Calculated properties

Formula	System	Functional	Remark	Result
solid-phase Yb₂(C₅H₅)₄(NH₂)₂	molecular crystal, space group I222	r2SCAN-D4//rev-vdW-DF2	the same calculation in rev-vdW-DF2 missed its lab check on differences between like compounds; melting and decomposition are ignored; this method overstates metal-organics' vapor pressures, on average over tenfold	log10 of the vapor pressure in Pa (25 °C) -6.1; log10 of the vapor pressure in Pa (200 °C) 2.2; log10 of the vapor pressure in Pa (250 °C) 3.5; log10 of the vapor pressure in Pa (300 °C) 4.6; sublimation temperature at a vapor pressure of 1 Torr 471 K
amorphous phase of In-Ga-Zn-O with 1:1:4 cation stoichiometry	Zn atom (bonded to 4 O at 1.93 to 2.02 Å), pristine, quenched model 6	HSE06 on r2SCAN geometries	such values missed their lab check; a learned potential made the glass	quadrupole coupling C_Q of ⁶⁷Zn 12.1 MHz
Si–O bond cleavage in Si(OH)₂F-OSiH₃ (a cluster model of SiO₂) by H₃PO₄ in aqueous solution	6 additional explicit H₂O, etchant at 1 mol L⁻¹, associative reaction path	ωB97M-V/SMD//B3LYP-D4	this method missed its lab check	Gibbs energy of the reactant complex relative to the separated reactants (25 °C) 25.8 kJ/mol; Gibbs energy of the first transition state relative to the separated reactants (Si-O forms, 25 °C) 43.1 kJ/mol; Gibbs energy of the first intermediate relative to the separated reactants (adduct, 25 °C) 34.3 kJ/mol; Gibbs energy of the second transition state relative to the separated reactants (H transfer, 25 °C) 57.4 kJ/mol; Gibbs energy of the second intermediate relative to the separated reactants (adduct, 25 °C) 53.9 kJ/mol; Gibbs energy of the third transition state relative to the separated reactants (Si-O breaks, 25 °C) 63.0 kJ/mol
gas-phase dissociative ionization e⁻ + BCl2(iPr-amd) → BCl2⁺ + iPr-amd + 2 e⁻	iPr-amd: N,N'-diisopropylacetamidinato	PBE0-D3(BJ)//ωB97X-D3(BJ)	not checked against measurements	thermochemical threshold energy at 0 K 12.76 eV